| Crystal | Symmetry | System | Theory | Remark | Result | expt. |
|---|---|---|---|---|---|---|
| K3TaNb2O9 | #38 | neutral Nb monovacancy, supercell size: 30 atoms, reference: pure elements | DFT (PBEsol) | - | energy of formation 14.27 eV | - |
| HfZrSe2Te2 | #10 | two-dimensional crystal, 1-layer | r2SCAN+D3(BJ) | - | average nearest-neighbor distance 2.745 angstrom; thickness d from the bottommost to the topmost atom 3.650 angstrom; cell length a 3.883 angstrom; b lattice parameter 6.713 angstrom | - |
| Hf5C2N3 | C2/m | neutral B interstitial, 30-atom cell, from the pure elements | DFT (r2SCAN) | doubtful: it includes the strain energy of another functional's geometry | energy of formation 4.10 eV | - |
| Ti3HfCN3 | #160 | Hf-site Bi, substitution level 1/4 | DFT (r2SCAN) | doubtful | substitution energy E_sub 8.47 eV | - |
| Bi2O2Se | I4/mmm | (100) surface, 7.9 Å film | DFT (PBE) | - | ionization energy 4.93 eV | Bi2O2Se (I4/mmm): ionisation energy 5.1 eV (n-type, valence band level) |
| tetragonal tungsten silicide | - | (110)-oriented surface, d_slab = 6.8 Å | DFT (PBE) | - | work function Φ 4.32 eV | WSi2 (I4/mmm): work function 4.62 eV |
| Th3Si2 | #127 | (101)-oriented surface, d_slab = 3.6 Å | DFT (PBEsol) | - | work function Φ 3.23 eV | - |
| ordered W0.5Mo0.5Al5 | #149 | neutral Al monovacancy (site 5 of 5), supercell size: 36 atoms, reference: pure elements | DFT (PBE) | doubtful: it includes the strain energy of another functional's geometry | energy of formation 1.71 eV | - |
| W2MoS4Se2 | - | Sb substituting for Se (next to 2 Mo and 1 W) in a sheet, 1 in 6 | MACE-MPA-0 (machine-learned potential) | - | substitution energy E_sub 1.61 eV | - |
| La3AgAu3Sn4 | #8 | - | DFT (PBEsol) | - | mean Ag–neighbor distance (5 nearest neighbors) 2.865 angstrom; mean Au–neighbor distance (5 nearest neighbors) 2.834 angstrom | - |
| Al2B3P5 | #8 | (010)-oriented surface, d_slab = 6.8 Å | PBE+D3 | - | EA 4.72 eV | - |
| In3GaSe3S | P3m1 | Sb substituting for S, under -3% of biaxial strain in the (0001) plane (on the ordered crystal's own axes), 1 in 4 | PBE+D3(BJ) | - | cell length a 3.811 angstrom; c lattice constant 16.73 angstrom; ⟨d_NN⟩ (dopant site, 3-fold coordination) 2.789 angstrom; change in average atomic volume 0.294 % | - |